DFT results

MoNiP2 in P63/mmc, #194, neutral P vacancy (V_P), 32-atom cell by r²SCAN -> average DOS within approximately ±0.4 eV of the Fermi level 0.362 states/eV per atom
kyanite (Al2O5Si) in P-1, #2, neutral O vacancy (V_O) (site 9 of 10), 32-atom cell, from the pure elements by LAK (remark: doubtful: it includes the strain energy of another functional's geometry) -> formation energy 6.7 eV
Ge7KNa(11-20) slab in P3m1, #156, 9.4 Å film by DFT-LDA -> electron affinity 3.1 eV
CoFe8Ni7 in P2/m, #10, Cu substitutional on Ni (Cu_Ni) (site 4 of 5), 14.3% Cu by r²SCAN -> average DOS within approximately ±0.4 eV of the Fermi level 0.604 states/eV per atom, spin polarization P close to the Fermi level -55.07 %, total spin magnetic moment of the cell 27.96 μB, largest local spin magnetic moment μ_spin 2.888 μB
rock-salt AsSn(0 0 1) slab in Fm-3m, #225, 14.3 Å film by GGA-PBEsol (remark: doubtful) -> average DOS within approximately ±0.2 eV of the Fermi level 0.424 states/eV per atom
GaInS3(0 1 0) slab in Cc, #9, 10.0 Å film by GGA-PBEsol -> ⟨d_NN⟩ 2.286 Å, distance between the top and bottom atomic planes of the slab 8.749 Å, smallest interatomic separation 2.115 Å
Bi2Te3-type In2Te3, ultrathin sheet, 1 layer by PBE+D3(BJ) -> vacuum work function 5.3 eV
MoReS6W, ultrathin sheet by r²SCAN -> vacuum work function 4.1 eV